Calculated properties

| crystal | case | theory | remark | change in transition-state energy from the clean surface, with both energies relative to the gas [eV] |
|---|---|---|---|---|
| formation of OH* and H* from H2O* on the Rh(111) slab with Cp preadsorbed at a surface density of 1.9 nm⁻² | in-plane cell area 1.57 nm² | r²SCAN+rVV10//rev-vdW-DF2 | the same calculation in rev-vdW-DF2 missed its lab check on clean surfaces' barriers; the slab's lower magnetic state isn't used; it binds differently on the clean surface; the clean surface's cell may differ in width | -0.08 |
| reaction HCOOH* → HCO* + OH* on Ir(111) precovered with 1.9 hfac per nm² | 1.61 nm² cell, hfac: hexafluoroacetylacetonate | optB88-vdW//rev-vdW-DF2 | the same calculation in rev-vdW-DF2 missed its lab check on clean surfaces' barriers; the clean surface's cell may differ in width | 0.05 |
| the reaction Mo((CH3)3CN)2Cl2* → Mo((CH3)3CN)Cl2* + (CH3)3CN* on Mo(110) precovered with 11.4 O per nm² | 1.75 nm² cell | RPBE//rev-vdW-DF2 | the layer has a lower arrangement that the search missed; the layer rearranges into a higher form than its reference, and a lower one may exist; the clean surface was searched harder than the layer | 4.50 |
| reaction Ru(C2H5)Cp(CO)2* → Ru(C2H5)Cp(CO)* + CO* on Ru(10-15) precovered with 1.8 (Cp) per nm² | in-plane cell area 1.69 nm² | rev-vdW-DF2 | this method missed its lab check on clean surfaces' barriers; it binds differently on the clean surface | 0.08 |